Computed values

SCAN predicts that ordered Al0.625In0.375P0.25As0.25Sb0.5 (space group Cm) (remark: doubtful: it includes the strain energy of another functional's geometry) has a mixing energy relative to In4PAsSb2 and Al4PAsSb2 in the Pm structure of 21.61 meV per atom.